Calculated properties

We ran dielectric-dependent PBE0 on a-Sc₀.₈Nd₀.₂O₁.₂₉N₀.₁₄ on top of 4H-SiC (remark: a learned potential made the glass; 4f levels left out) and found that its calculated gate dielectric bandgap is 4.786 eV.